Simulation summary

Calculations on orthorhombic Ga2TaAsO8 [#65] with GGA-PBEsol yield a heat of formation of -2.0 eV/atom. Calculations on trigonal ordered Cs0.5Na0.5AgSe [#164] with MS-PBEl yield a heat of formation of -0.6 eV/atom. With r2SCAN+SOC, we obtain for orthorhombic TiRh2Zn [#47] a heat of formation of -0.8 eV/atom. With r²SCAN, we obtain for Hf4N3O [Cmmm] a heat of formation of -2.0 eV/atom. Calculations on trigonal indium antimony telluride [#164] with PET-OMat-S (machine-learned potential) yield a heat of formation of -0.2 eV/atom. Calculations on orthorhombic Zr2TiPd2In3 [#38] with optB86b-vdW (remark: doubtful: it includes the strain energy of another functional's geometry) yield a heat of formation of -0.5 eV/atom. Calculations on cubic CrCo2In [#225] with SevenNet-l3i5 (machine-learned potential) yield a heat of formation of 0.2 eV/atom. Calculations on hexagonal SrZn5 [#191] with PET-OMat-S (machine-learned potential) yield a heat of formation of -0.2 eV/atom.